Computed values

## BaAgSeF (#129), +1% uniaxial strain along [100]
PBEsol results
average volume per atom: 22 Å3/atom

## TaV<sub>2</sub>W<sub>3</sub> (#38)
HSE06 results
electronic DOS in a window of about ±0.2 eV centered on the Fermi energy: 0.677 states/eV per atom